Calculated properties

## Fr2NaYF6 (space group Fm-3m)
HSE06 hybrid DFT results
formation energy: -3.41 eV per atom

## ordered Ga0.5Al0.5Cl2 (space group P4/n)
r²SCAN+D4 results
density: 2.41 g/cm³
energy above competing phases: 41 meV/atom